[HISS] Cd3Zn2STe4 [Cm], (010) biaxial strain, ε_∥ = -3.6%, ε_⊥ = 0: calculated bandgap = 2.3 eV
[DSH] Li2SnO3 (lithium metastannate) [Cmmm], uniaxially strained by +2.4% along [100]: calculated bandgap = 5.8 eV
[r²SCAN-L] NbNi4Ga [C2/m], (010) in-plane biaxial strain of +1%: calculated bandgap = 0.0 eV
[HSE06] Ba4Co2Ag2CN [I4/mmm]: calculated bandgap = 0.0 eV
[r²SCAN+rVV10] OsPd5 [Cmmm]: calculated bandgap = 0.0 eV
[HSE06] Rb4K2OTe2 [I4/mmm]: calculated bandgap = 2.1 eV
[GLLB-SC] In4Se5S [Cm], uniaxially strained by -1.2% along [010]: calculated bandgap = 1.4 eV
[PBEsol] Pt2Ga2Al [P-3m1], fixed Ni2Ga2Al cell: calculated bandgap = 0.0 eV
[r²SCAN+D3(BJ)] Ga6Se5S [P3m1], at 1.5 GPa: calculated bandgap = 1.3 eV
[HSE06] YGaAlAs3 [C2221]: calculated bandgap = 1.7 eV
[HSE06] Ti5Ga [Cmmm], uniaxially strained by +1% along [001]: calculated bandgap = 0.0 eV
[r²SCANh] Cd3SeTe2 [P-4m2]: calculated bandgap = 1.5 eV
[DD-RSH-CAM] Na2CdGeSe3S [Cm]: calculated bandgap = 2.9 eV
[SCAN+rVV10] Hf3Te2 [I4/mmm], +4.5% strain along the [100] axis, no transverse cell relaxation: calculated bandgap = 0.0 eV
[SCAN] Cu2AlBS4 [I-4], (001) in-plane biaxial strain of -0.8%: calculated bandgap = 2.2 eV
[B3PW91] Hf2ZrNi4Sb4 [I-42m]: calculated bandgap = 1.3 eV